Relaxed structures from a DFT study of the etch step PF3(g) → F (on 2 Ga) + PF2 (on 1 Ga and 1 O), with the surface's Ga-O parted (PF3 breaking its P-F bond) on bare β-Ga2O3(010)

They can include metastable forms, forms that only their symmetry keeps from distorting, and reference structures, such as a clean host or a free molecule. Many lattices were held, and may come from another functional. Learned potentials proposed many of the starting structures, and made any amorphous part.

A slab (3 F, 48 Ga, 72 O and 1 P atoms), relaxed in r2SCAN+rVV10 with the first 40 atoms held:
124
Lattice="11.595 0 0 -2.9132 11.8541 0 0 0 25" pbc="T T F"
O 1.456 0.069 6.014
O 7.253 0.069 6.014
O 1.499 3.641 6.036
O 7.296 3.641 6.036
O 4.134 3.983 6
O 9.931 3.983 6
O -1.263 7.878 6.001
O 4.535 7.878 6.001
O 1.372 8.219 6.035
O 7.17 8.219 6.035
O 1.416 11.791 6.014
O 7.213 11.791 6.014
Ga 1.415 1.8 6.404
Ga 7.213 1.8 6.404
Ga -0.049 4.481 6.366
Ga 5.748 4.481 6.366
Ga 2.92 7.38 6.366
Ga 8.718 7.38 6.366
Ga 1.456 10.06 6.404
Ga 7.253 10.06 6.404
Ga 4.34 0.983 7.488
Ga 10.137 0.983 7.488
Ga 3.006 4.064 7.471
Ga 8.803 4.064 7.471
Ga -0.135 7.796 7.471
Ga 5.663 7.796 7.471
Ga -1.469 10.877 7.488
Ga 4.329 10.877 7.488
O 0.099 5.854 7.574
O 5.896 5.854 7.574
O 2.772 6.006 7.574
O 8.57 6.006 7.574
O 0.068 2.008 7.723
O 5.866 2.008 7.723
O 2.818 2.07 7.684
O 8.616 2.07 7.684
O 0.053 9.79 7.684
O 5.85 9.79 7.684
O 2.803 9.852 7.723
O 8.6 9.852 7.723
O 1.495 0.006 9.095
O 4.29 0.014 9.102
O 10.083 0.013 9.095
O 1.572 3.876 9.133
O 7.372 3.878 9.135
O 4.192 4.053 9.067
O 9.995 4.07 9.061
O -1.316 7.789 9.069
O 4.49 7.788 9.058
O 1.303 7.972 9.125
O 7.113 7.979 9.13
O 4.37 11.846 9.111
Ga 1.33 1.911 9.244
Ga 7.117 1.898 9.236
Ga 0.022 4.929 9.202
Ga 5.809 4.914 9.198
Ga 2.869 6.942 9.203
Ga 8.663 6.932 9.208
Ga 1.533 9.951 9.244
Ga 7.343 9.955 9.257
Ga 4.327 1.005 10.63
Ga 10.12 1.009 10.616
Ga 3.019 4.018 10.572
Ga 8.823 4.043 10.553
Ga -0.136 7.842 10.573
Ga 5.679 7.834 10.559
Ga 4.349 10.817 10.642
Ga -1.448 10.854 10.618
O 0.14 1.877 10.742
O 5.923 1.909 10.746
O 2.769 2.05 10.705
O 8.563 2.077 10.683
O 0.019 5.925 10.729
O 2.829 5.917 10.714
O 5.854 5.92 10.711
O 8.63 5.936 10.742
O 0.101 9.806 10.67
O 5.915 9.809 10.67
O 2.723 9.978 10.725
O 8.519 10.019 10.763
O 4.405 7.903 12.027
O 1.512 3.864 12.128
O 4.276 3.92 12.126
O 10.045 3.908 12.104
O -1.398 7.956 12.111
O 1.347 7.976 12.108
O 7.139 8.015 12.136
O 10.028 0.107 12.249
Ga 7.178 1.884 12.241
O 7.258 3.854 12.196
O -1.328 11.793 12.249
O 4.439 11.839 12.191
O 4.271 0.056 12.255
Ga 1.31 1.877 12.327
Ga -0.018 4.948 12.334
Ga 5.767 5.016 12.347
Ga 2.884 6.911 12.317
Ga 8.658 6.938 12.35
Ga 1.638 9.943 12.35
Ga 7.319 10.008 12.366
Ga 8.699 4.149 13.424
Ga 2.905 4.151 13.419
Ga -0.035 7.721 13.422
Ga 5.681 7.822 13.409
Ga -1.484 10.375 13.429
Ga 4.271 1.342 13.534
Ga 10.187 1.479 13.457
O 5.82 9.66 13.732
O 2.813 9.812 13.741
Ga 4.327 10.741 13.709
O 0.204 1.993 13.821
O 2.82 2.319 13.829
O 8.609 2.288 13.793
O 2.853 5.883 13.812
O 8.66 5.878 13.824
O -0.016 5.985 13.818
O 5.775 6.076 13.816
O 0.083 9.565 13.791
O 8.484 9.927 13.821
O 6.023 1.746 13.857
P 6.498 0.642 15.217
F 4.841 0.488 15.377
F 6.885 1.904 16.038
F 3.723 11.573 16.527

A slab (3 F, 48 Ga, 72 O and 1 P atoms), relaxed in r2SCAN+rVV10 with the first 40 atoms held:
124
Lattice="11.595 0 0 -2.9132 11.8541 0 0 0 25" pbc="T T F"
O 1.456 0.069 6.014
O 7.253 0.069 6.014
O 1.499 3.641 6.036
O 7.296 3.641 6.036
O 4.134 3.983 6
O 9.931 3.983 6
O -1.263 7.878 6.001
O 4.535 7.878 6.001
O 1.372 8.219 6.035
O 7.17 8.219 6.035
O 1.416 11.791 6.014
O 7.213 11.791 6.014
Ga 1.415 1.8 6.404
Ga 7.213 1.8 6.404
Ga -0.049 4.481 6.366
Ga 5.748 4.481 6.366
Ga 2.92 7.38 6.366
Ga 8.718 7.38 6.366
Ga 1.456 10.06 6.404
Ga 7.253 10.06 6.404
Ga 4.34 0.983 7.488
Ga 10.137 0.983 7.488
Ga 3.006 4.064 7.471
Ga 8.803 4.064 7.471
Ga -0.135 7.796 7.471
Ga 5.663 7.796 7.471
Ga -1.469 10.877 7.488
Ga 4.329 10.877 7.488
O 0.099 5.854 7.574
O 5.896 5.854 7.574
O 2.772 6.006 7.574
O 8.57 6.006 7.574
O 0.068 2.008 7.723
O 5.866 2.008 7.723
O 2.818 2.07 7.684
O 8.616 2.07 7.684
O 0.053 9.79 7.684
O 5.85 9.79 7.684
O 2.803 9.852 7.723
O 8.6 9.852 7.723
O 10.021 4.05 9.031
O 4.301 0.045 9.146
O 10.082 0.007 9.089
O 1.592 3.868 9.112
O 7.379 3.869 9.145
O 4.21 4.059 9.054
O -1.32 7.79 9.059
O 4.49 7.792 9.051
O 1.296 7.981 9.111
O 7.119 7.99 9.143
O -1.425 11.838 9.119
O 4.377 11.844 9.123
Ga 1.36 1.889 9.246
Ga 7.108 1.891 9.202
Ga 0.048 4.912 9.187
Ga 5.817 4.927 9.204
Ga 8.663 6.936 9.208
Ga 2.862 6.957 9.193
Ga 1.522 9.976 9.249
Ga 7.349 9.957 9.271
Ga 8.874 4.042 10.507
Ga 10.17 0.978 10.614
Ga 3.027 4.027 10.55
Ga -0.132 7.823 10.555
Ga 5.667 7.862 10.553
Ga 4.321 1.007 10.73
O 0.145 1.898 10.737
O 5.947 1.883 10.742
O 2.779 2.063 10.692
O 8.602 2.068 10.653
O -0.004 5.895 10.709
O 2.829 5.928 10.694
O 5.876 5.948 10.709
O 8.603 5.904 10.724
O 0.106 9.803 10.674
O 5.896 9.814 10.665
O 2.716 9.979 10.737
Ga 4.336 10.82 10.662
Ga -1.43 10.86 10.683
O 8.517 10.055 10.788
O -1.41 7.88 12.047
O 4.42 7.901 12.039
Ga 7.296 1.871 12.093
O 1.495 3.891 12.108
O 10.002 3.897 12.104
O 4.262 3.974 12.073
O 1.337 7.932 12.065
O 9.981 0.088 12.246
O 7.182 8.037 12.168
O 1.612 0.005 12.27
Ga 1.296 1.93 12.343
O 7.173 3.798 12.256
Ga -0.042 4.942 12.329
Ga 5.741 5.037 12.335
Ga 2.885 6.907 12.309
Ga 8.659 6.897 12.338
Ga 1.595 9.898 12.346
O 4.366 11.849 12.266
O 4.326 0.044 12.353
Ga 7.439 10.003 12.436
Ga 8.645 4.12 13.412
Ga 2.923 4.155 13.387
Ga -0.077 7.707 13.376
Ga 5.713 7.811 13.406
Ga 10.128 1.443 13.467
O 2.787 2.35 13.743
O 0.08 9.518 13.688
O 2.795 9.738 13.736
Ga -1.374 10.634 13.702
Ga 4.324 10.635 13.708
O 0.118 2.043 13.807
O 8.492 2.221 13.75
O 8.632 5.844 13.821
O 2.861 5.882 13.806
O -0.045 5.978 13.811
O 5.787 6.07 13.82
O 5.865 9.642 13.762
Ga 3.81 0.887 13.891
O 8.576 10.053 13.892
F -0.346 11.771 14.905
O 5.335 1.12 14.95
P 6.467 0.234 15.468
F 7.348 1.19 16.314
F 2.961 11.22 16.605

A slab (3 F, 48 Ga, 72 O and 1 P atoms), relaxed in r2SCAN+rVV10 with the first 40 atoms held:
124
Lattice="11.595 0 0 -2.9132 11.8541 0 0 0 25" pbc="T T F"
O 1.456 0.069 6.014
O 7.253 0.069 6.014
O 1.499 3.641 6.036
O 7.296 3.641 6.036
O 4.134 3.983 6
O 9.931 3.983 6
O -1.263 7.878 6.001
O 4.535 7.878 6.001
O 1.372 8.219 6.035
O 7.17 8.219 6.035
O 1.416 11.791 6.014
O 7.213 11.791 6.014
Ga 1.415 1.8 6.404
Ga 7.213 1.8 6.404
Ga -0.049 4.481 6.366
Ga 5.748 4.481 6.366
Ga 2.92 7.38 6.366
Ga 8.718 7.38 6.366
Ga 1.456 10.06 6.404
Ga 7.253 10.06 6.404
Ga 4.34 0.983 7.488
Ga 10.137 0.983 7.488
Ga 3.006 4.064 7.471
Ga 8.803 4.064 7.471
Ga -0.135 7.796 7.471
Ga 5.663 7.796 7.471
Ga -1.469 10.877 7.488
Ga 4.329 10.877 7.488
O 0.099 5.854 7.574
O 5.896 5.854 7.574
O 2.772 6.006 7.574
O 8.57 6.006 7.574
O 0.068 2.008 7.723
O 5.866 2.008 7.723
O 2.818 2.07 7.684
O 8.616 2.07 7.684
O 0.053 9.79 7.684
O 5.85 9.79 7.684
O 2.803 9.852 7.723
O 8.6 9.852 7.723
O 1.491 0.002 9.093
O 4.289 0.005 9.095
O 10.09 0.005 9.096
O 1.561 3.88 9.127
O 7.358 3.883 9.132
O 4.185 4.059 9.066
O 9.977 4.068 9.069
O -1.307 7.794 9.081
O 4.492 7.798 9.072
O 1.305 7.982 9.132
O 7.11 7.979 9.134
O 4.377 11.852 9.098
Ga 1.32 1.909 9.248
Ga 0.002 4.924 9.201
Ga 5.799 4.925 9.203
Ga 8.669 6.935 9.208
Ga 2.866 6.952 9.19
Ga 1.538 9.95 9.248
Ga 7.119 1.908 9.251
Ga 7.344 9.951 9.251
Ga 4.318 1.013 10.614
Ga 10.111 1.013 10.616
Ga 2.995 4.017 10.561
Ga 8.788 4.027 10.569
Ga -0.136 7.833 10.599
Ga 5.684 7.836 10.574
Ga 4.343 10.845 10.618
Ga -1.458 10.854 10.613
O 0.135 1.872 10.746
O 8.551 2.049 10.683
O 2.758 2.051 10.682
O 0.037 5.922 10.724
O 2.841 5.928 10.699
O 5.832 5.926 10.726
O 8.643 5.941 10.738
O 0.103 9.814 10.687
O 5.907 9.809 10.689
O 5.935 1.871 10.751
O 2.721 9.994 10.752
O 8.526 9.98 10.754
O 1.508 3.862 12.118
O 4.246 3.932 12.102
O 7.302 3.86 12.125
O 10.042 3.902 12.091
O 1.364 7.993 12.105
O 4.413 7.955 12.097
O 7.157 7.988 12.145
O 4.224 0.091 12.242
O 10.017 0.078 12.239
O -1.349 7.938 12.158
O -1.368 11.783 12.236
O 4.424 11.772 12.249
Ga 1.31 1.866 12.341
Ga 7.112 1.865 12.346
Ga -0.03 4.936 12.321
Ga 5.786 4.948 12.333
Ga 2.894 6.917 12.277
Ga 1.515 10.005 12.328
Ga 7.336 9.988 12.348
Ga 8.708 6.921 12.352
Ga 2.893 4.137 13.414
Ga 8.701 4.131 13.42
Ga 5.75 7.72 13.439
Ga -1.516 10.382 13.43
Ga 4.367 1.465 13.458
Ga 10.167 1.454 13.453
Ga 0.06 7.71 13.492
Ga 4.282 10.389 13.454
O 0.187 1.966 13.82
O 5.985 1.96 13.826
O 2.812 2.3 13.8
O 8.61 2.286 13.791
O -0.042 5.947 13.814
O 2.819 5.889 13.786
O 8.626 5.861 13.823
O 5.742 5.981 13.822
O 0.06 9.602 13.766
O 5.839 9.567 13.795
O 2.651 9.903 13.819
O 8.46 9.914 13.829
F 3.644 7.898 15.416
P 2.069 7.774 15.452
F 1.973 6.572 16.439
F 1.812 8.914 16.494

A slab (3 F, 48 Ga, 72 O and 1 P atoms), relaxed in r2SCAN+rVV10 with the first 40 atoms held:
124
Lattice="11.595 0 0 -2.9132 11.8541 0 0 0 25" pbc="T T F"
O 1.456 0.069 6.014
O 7.253 0.069 6.014
O 1.499 3.641 6.036
O 7.296 3.641 6.036
O 4.134 3.983 6
O 9.931 3.983 6
O -1.263 7.878 6.001
O 4.535 7.878 6.001
O 1.372 8.219 6.035
O 7.17 8.219 6.035
O 1.416 11.791 6.014
O 7.213 11.791 6.014
Ga 1.415 1.8 6.404
Ga 7.213 1.8 6.404
Ga -0.049 4.481 6.366
Ga 5.748 4.481 6.366
Ga 2.92 7.38 6.366
Ga 8.718 7.38 6.366
Ga 1.456 10.06 6.404
Ga 7.253 10.06 6.404
Ga 4.34 0.983 7.488
Ga 10.137 0.983 7.488
Ga 3.006 4.064 7.471
Ga 8.803 4.064 7.471
Ga -0.135 7.796 7.471
Ga 5.663 7.796 7.471
Ga -1.469 10.877 7.488
Ga 4.329 10.877 7.488
O 0.099 5.854 7.574
O 5.896 5.854 7.574
O 2.772 6.006 7.574
O 8.57 6.006 7.574
O 0.068 2.008 7.723
O 5.866 2.008 7.723
O 2.818 2.07 7.684
O 8.616 2.07 7.684
O 0.053 9.79 7.684
O 5.85 9.79 7.684
O 2.803 9.852 7.723
O 8.6 9.852 7.723
O 4.295 0.011 9.106
O 10.088 0.007 9.097
O 1.561 3.876 9.131
O 7.365 3.884 9.126
O 4.183 4.066 9.061
O 9.983 4.065 9.067
O -1.317 7.797 9.066
O 4.482 7.802 9.064
O 1.302 7.984 9.131
O 7.103 7.986 9.132
O -1.414 11.85 9.097
O 4.376 11.849 9.104
Ga 7.131 1.907 9.245
Ga 0.006 4.921 9.202
Ga 5.802 4.92 9.201
Ga 2.864 6.946 9.197
Ga 8.657 6.939 9.201
Ga 1.548 9.958 9.24
Ga 1.327 1.904 9.253
Ga 7.341 9.955 9.25
Ga 4.329 1.024 10.633
Ga 10.119 1.011 10.62
Ga 2.999 4.023 10.563
Ga 8.8 4.026 10.568
Ga -0.138 7.825 10.562
Ga 5.66 7.842 10.566
Ga -1.45 10.856 10.623
Ga 4.346 10.852 10.634
O 5.944 1.886 10.737
O 2.763 2.047 10.684
O 8.563 2.055 10.681
O 0.033 5.923 10.727
O 2.821 5.933 10.708
O 5.843 5.937 10.714
O 8.645 5.938 10.724
O 0.11 9.801 10.692
O 5.904 9.814 10.693
O 2.737 9.969 10.743
O 0.153 1.848 10.76
O 8.526 9.997 10.752
O 1.527 3.857 12.126
O 7.324 3.887 12.117
O 10.066 3.907 12.097
O 4.265 3.951 12.062
O 4.397 7.931 12.09
O -1.388 7.952 12.097
O 1.364 7.985 12.139
O 7.152 8.002 12.126
O 4.25 0.046 12.23
O 10.01 0.08 12.251
Ga 7.09 1.909 12.339
Ga 0.001 4.932 12.33
Ga 5.789 4.96 12.323
Ga 2.888 6.878 12.324
Ga 8.677 6.918 12.328
Ga 1.521 9.967 12.278
Ga 7.348 9.993 12.344
O -1.34 11.763 12.258
O 4.414 11.81 12.252
Ga 1.349 1.862 12.356
Ga 10.176 1.48 13.442
Ga 2.95 4.103 13.411
Ga 8.718 4.145 13.42
Ga -0.046 7.702 13.417
Ga 5.744 7.731 13.408
Ga -1.504 10.383 13.463
Ga 4.338 10.524 13.541
Ga 4.377 1.317 13.566
O 0.205 1.949 13.824
O 5.962 2.008 13.792
O 2.844 2.263 13.764
O 8.618 2.305 13.796
O 2.876 5.843 13.813
O 8.682 5.881 13.815
O 0 5.972 13.817
O 5.803 5.998 13.812
O 0.054 9.543 13.82
O 5.836 9.57 13.792
O 2.671 9.927 13.798
O 8.47 9.89 13.827
F 1.384 11.74 15.113
F 3.811 11.195 15.492
P 2.295 10.508 15.785
F 2.262 11.279 17.184

A slab (3 F, 48 Ga, 72 O and 1 P atoms), relaxed in r2SCAN+rVV10 with the first 40 atoms held:
124
Lattice="11.595 0 0 -2.9132 11.8541 0 0 0 25" pbc="T T F"
O 1.456 0.069 6.014
O 7.253 0.069 6.014
O 1.499 3.641 6.036
O 7.296 3.641 6.036
O 4.134 3.983 6
O 9.931 3.983 6
O -1.263 7.878 6.001
O 4.535 7.878 6.001
O 1.372 8.219 6.035
O 7.17 8.219 6.035
O 1.416 11.791 6.014
O 7.213 11.791 6.014
Ga 1.415 1.8 6.404
Ga 7.213 1.8 6.404
Ga -0.049 4.481 6.366
Ga 5.748 4.481 6.366
Ga 2.92 7.38 6.366
Ga 8.718 7.38 6.366
Ga 1.456 10.06 6.404
Ga 7.253 10.06 6.404
Ga 4.34 0.983 7.488
Ga 10.137 0.983 7.488
Ga 3.006 4.064 7.471
Ga 8.803 4.064 7.471
Ga -0.135 7.796 7.471
Ga 5.663 7.796 7.471
Ga -1.469 10.877 7.488
Ga 4.329 10.877 7.488
O 0.099 5.854 7.574
O 5.896 5.854 7.574
O 2.772 6.006 7.574
O 8.57 6.006 7.574
O 0.068 2.008 7.723
O 5.866 2.008 7.723
O 2.818 2.07 7.684
O 8.616 2.07 7.684
O 0.053 9.79 7.684
O 5.85 9.79 7.684
O 2.803 9.852 7.723
O 8.6 9.852 7.723
O 4.291 0.006 9.097
O 7.291 -0.001 9.096
O 10.091 0.005 9.096
O 1.565 3.881 9.13
O 7.365 3.882 9.129
O 4.187 4.064 9.064
O 9.984 4.069 9.067
O -1.311 7.792 9.073
O 4.493 7.795 9.075
O 1.307 7.98 9.136
O 7.109 7.978 9.134
O -1.419 11.853 9.097
Ga 1.324 1.907 9.248
Ga 7.127 1.908 9.249
Ga 0.008 4.926 9.203
Ga 5.805 4.923 9.2
Ga 2.87 6.947 9.196
Ga 8.665 6.934 9.206
Ga 7.343 9.949 9.253
Ga 1.543 9.951 9.253
Ga 4.325 1.02 10.612
Ga 10.121 1.008 10.618
Ga 3.003 4.021 10.56
Ga 8.802 4.023 10.568
Ga -0.136 7.835 10.581
Ga 5.681 7.836 10.581
Ga -1.453 10.844 10.616
Ga 4.349 10.845 10.616
O 0.145 1.871 10.749
O 5.941 1.879 10.747
O 2.763 2.054 10.683
O 8.565 2.052 10.68
O 0.043 5.926 10.728
O 2.837 5.931 10.714
O 5.838 5.926 10.72
O 8.641 5.934 10.732
O 0.107 9.803 10.688
O 5.908 9.806 10.684
O 2.73 9.987 10.752
O 8.526 9.982 10.755
O 1.525 3.864 12.132
O 4.266 3.928 12.086
O 7.322 3.86 12.125
O 10.063 3.905 12.094
O -1.373 7.933 12.122
O 4.413 7.942 12.105
O 1.371 7.998 12.146
O 7.148 7.986 12.147
O 4.221 0.08 12.229
O 10.038 0.081 12.245
O -1.358 11.776 12.242
O 4.451 11.792 12.231
Ga 1.327 1.861 12.338
Ga 7.124 1.87 12.34
Ga -0.012 4.939 12.328
Ga 5.802 4.948 12.323
Ga 2.892 6.916 12.3
Ga 8.684 6.913 12.342
Ga 1.554 9.996 12.349
Ga 7.342 9.985 12.357
Ga 2.93 4.107 13.408
Ga 8.718 4.131 13.422
Ga -1.501 10.39 13.449
Ga 4.392 1.422 13.467
Ga 10.186 1.461 13.453
Ga -0.014 7.716 13.453
Ga 5.733 7.727 13.458
Ga 4.301 10.431 13.466
O 0.208 1.966 13.822
O 6 1.958 13.823
O 2.841 2.277 13.797
O 8.629 2.291 13.798
O 2.889 5.86 13.799
O 8.687 5.864 13.823
O 0.024 5.97 13.815
O 5.804 5.975 13.81
O 0.058 9.57 13.792
O 5.857 9.59 13.766
O 8.478 9.9 13.831
O 2.668 9.993 13.836
F 4.114 7.794 15.25
F 1.736 7.654 15.45
P 3.008 6.886 16.015
F 3.092 7.749 17.344
